Q: What does ωB97X-D3(BJ) give for the transition state of the gas-phase oxidative addition RhCp + H2S → RhHCp(SH) (on the singlet surface) (remark: spin-contaminated)?
A: The magnitude of the imaginary wavenumber is 468 cm-1, the Hirshfeld fragment charge (first reactant) is -0.10 e and the magnitude of the summed atomic spin populations of the first reactant is 0.01.

Q: What does LAK on r2SCAN geometries give for an O atom (bonded to 2 In and 2 Zn; 3.17 Å from the defect) at interstitial H (charge -1; as H on metal; nearest metals Zn at 1.6 Å, In at 2.0 Å, In at 2.7 Å, Zn at 2.7 Å and Zn at 2.8 Å) in amorphous ternary oxide containing indium and zinc in a mole ratio of 1 to 1 (remark: such values missed their lab check; a learned potential made the glass; usually not the lowest form at this charge; includes a lasting rearrangement of the glass)?
A: The ¹⁷O quadrupolar coupling constant C_Q is -2.14 MHz.

Q: What does DFT (PBEsol) give for polar orthorhombic (Pca21) HfO2 with La on 6.25% of the cation sites, compensating vacancies on 1.56% of the O sites and uncompensated vacancies on 1.56% of the O sites (stress-free, one quasi-random Hf30La2O62 cell, uniform polarization reversal through the tetragonal structure) (remark: not checked against measurements; the tetragonal structure is distorted)?
A: The ΔE$_{sw}$ (switching barrier) is 69.5 meV per formula unit, the energy of the switched state referenced to the as-built state, dopants staying on the same sites is 48.2 meV per formula unit and the spontaneous polarization P$_{s}$ (half the switched charge along c) is 44.2 μC/cm2.

Task: estimate the HSE06//r2SCAN+rVV10 result for the reaction HF(g) → HF(surface, split or whole) on AlN (0001) slab carrying 0.75 F per top Al plus 1.0 adsorbed HF per nm² (lateral cell area of 1.00 nm²) (remark: not checked against measurements; a rebuilt layer, which a real surface needn't reach; the polar slab has an unscreened field).
Answer: ΔE$_{r}$ averaged over coverage from 0 to this value -1.52 eV

Q: What does HSE06 ΔSCF on r2SCAN geometries give for Zr on the La site neighboring an O self-interstitial (Zr$_\text{La}$–O$_\text{i}$) in hexagonal lanthanum sesquioxide [P$\bar{3}$m1] (charge -1, atom: O with 1 Zr at 2.05 Å and 3 La at 2.49 to 2.57 Å, 2.0 Å from the defect) (remark: such values missed their lab check)?
A: The O 1s core-level shift relative to the same site in the perfect crystal is 0.37 eV and the O 1s binding energy minus its site-averaged value in the defect-free lattice is 0.50 eV.

Q: What does r2SCAN+rVV10 on rescaled r2SCAN geometries give for a F interstitial defect (F$_\text{i}$) in titanium diboride (TiB$_{2}$) [P6/mmm] (in equilibrium with HF and H$_{2}$ at 1 bar each, compound phases excluded) (remark: not checked against measurements)?
A: The log₁₀ c$_{eq}$ (dissolved F atoms per host atom, T = 100 °C) is -91.7, the log₁₀ c$_{eq}$ (dissolved F atoms per host atom, T = 400 °C) is -53.1 and the log₁₀ c$_{eq}$ (dissolved F atoms per host atom, T = 800 °C) is -35.1.

Task: estimate the DFT (r2SCAN) result for an O atom (bonded to 3 Ga and 1 Zn; to 2 Ga and 1 Zn without the defect; 3.60 Å from the defect) at interstitial H (charge -1; as a hydroxyl; nearest metals Ga at 2.2 Å, Ga at 2.2 Å, Zn at 2.4 Å, Ga at 2.9 Å and Ga at 3.1 Å) in amorphous ternary oxide containing gallium and zinc in a mole ratio of 2 to 1 (remark: not checked against measurements; a learned potential made the glass; metals trap two of the electrons; without the cell's charged background, about 0.2 eV higher per unit of positive charge; with the core hole its sign may differ).
Answer: O 1s binding energy shift in the initial-state approximation, relative to the O mean in the pristine film -0.35 eV and O 1s binding energy shift without final-state effects, relative to the same atom in the absence of the defect -0.81 eV

Task: estimate the result of a mean-field microkinetic model on optB88-vdW//rev-vdW-DF2 (worse than guessing on published processes) for thermal ALD of Ni on Ni(111) using NiCl$_{2}$ and HCOOH (doses: 10 Pa for 2 s then 100 Pa for 10 s, with 5 s purges) (remark: this model missed its lab check; growth may be false or begin too cold, as the functionals may put it too far downhill; self-limited growth).
Answer: net number of Ni atoms deposited per unit area per cycle at 300 °C 2.0 atoms/nm²

Task: estimate the PBEsol on HSE06 geometries result for a Ga dangling bond (backed by three N) (charge +1; 1.0 Å into the GaN from the interface; nearest its centre are Ga at 0.0 Å, N at 1.9 Å and N at 1.9 Å) in a stack of SiO$_{2}$/GaN(1$\bar{1}$00) interface (remark: atoms' shifts narrowly missed their lab check; one small model of the interface).
Answer: defect-induced initial-state Si 2p CLS of a single atom at 3.1 Å from the centre of the defect 0.69 eV, defect-induced initial-state Ga 2p binding-energy shift averaged over 3 atoms 3.2 Å from the defect center 0.52 eV, defect-induced initial-state O 1s CLS of a single atom at 3.2 Å from the centre of the defect 0.76 eV, defect-induced initial-state Ga 2p CLS of a single atom at 3.3 Å from the centre of the defect 0.55 eV, defect-induced initial-state O 1s CLS of a single atom at 3.4 Å from the centre of the defect 0.68 eV and defect-induced initial-state N 1s CLS of a single atom at 3.4 Å from the centre of the defect 0.51 eV

Task: estimate the rev-vdW-DF2//r2SCAN+rVV10 result for the reaction Al* + 3 F* + 2 SiBr4(g) → Al vacancy + AlFBr2(g) + 2 SiFBr3(g) at a top Al atom (originally bonded to 6 F) on (01$\bar{1}$2) surface of α-AlF$_{3}$ at its hexacoordinate site (lateral cell area of 1.92 nm²) (remark: r2SCAN+rVV10 missed its lab check on which materials etch).
Answer: overall energy of reaction per atom etched 4.34 eV

Task: estimate the LAK on r2SCAN geometries result for a Ga atom (bonded to 4 O at 1.83 to 1.90 Å) in amorphous ternary oxide containing gallium and zinc in a mole ratio of 1 to 1 (quenched sample no. 8, free of defects) (remark: such values missed their lab check; a learned potential made the glass; the sign means little, as η is near 1).
Answer: ⁷¹Ga quadrupole coupling constant (C_Q) 13.6 MHz

Task: estimate the optB88-vdW//rev-vdW-DF2 result for the surface reaction HfF$_{2}$_ads → HfF_ads + F_ads on HfN(100), Hf/N termination (remark: the same calculation in rev-vdW-DF2 missed its lab check).
Answer: forward activation barrier from the adsorbed reactant 1.73 eV

Q: What does harmonic transition-state theory on r2SCAN+rVV10//rev-vdW-DF2 give for AlCl3* → AlCl2* + Cl* on a CoAl(110) slab (Al/Co-terminated) with a preadsorbed Cl coverage of 6.6 nm⁻² (surface cell area 0.91 nm²) (remark: the same calculation in rev-vdW-DF2 missed its lab check on clean surfaces' barriers; the saddle has no imaginary mode on a rigid slab; the energy of spin polarization is rev-vdW-DF2's; the layer rearranges into a higher form than its reference, and a lower one may exist; any barrier to entering the layer is left out; the slab's lower magnetic state isn't used; may be too fast, as any rise to the separated fragments isn't counted)?
A: The log10 of the unblocked reaction probability per gas-surface encounter at 300 °C (no blocking by the layer) is -3.2.

Q: What does ωB97M-V/SMD//B3LYP-D4 with 12 explicit outer waters and a learned potential's vibrations give for the aqueous conversion of [Hg(C5H7O2)(H2O)3]⁺ (seesaw, singlet, ligand bound by 1 C) to [Hg(C5H7O2)(H2O)2]⁺ (T-shaped, singlet, ligand bound by 1 C) (balanced by liquid water; ligand, in any protonation state: acetylacetonate) (remark: not checked against measurements; unsure by about 10 kJ/mol)?
A: The standard Gibbs energy change at 25 °C is 10.0 kJ mol⁻¹.

Q: What does DFT (r2SCAN) give for Mg diffusion along the Σ17 (410)[001] symmetric tilt grain boundary in fcc Cu (remark: this method missed its lab check; may depend on the cell's width)?
A: The energy barrier for Mg interstitial or interstitialcy migration along [001] is 1.10 eV and the energy barrier for Mg interstitial or interstitialcy migration along [1$\bar{4}$0] is 2.09 eV.

Task: estimate the RPBE result for Ni on Fe's site in bcc Fe [Im-3m] (remark: this method missed its lab check).
Answer: V$_{rel}$ 3.7 Å³, strain derivative of the formation energy under tensile biaxial strain in the (110) plane -45 meV/% and ∂E$_{form}$/∂ε for [100] uniaxial loading with free lateral relaxation, tensile strain positive -12 meV/%